r²SCAN run on ZrTi₃N₄ (Cmmm, No. 65) finished: N_4d(E_F) of Zr in states/(eV·Zr atom) = 0.37, N_3d(E_F) of Ti in states/(eV·Ti atom) = 0.82, N_2p(E_F) of N in states/(eV·N atom) = 0.11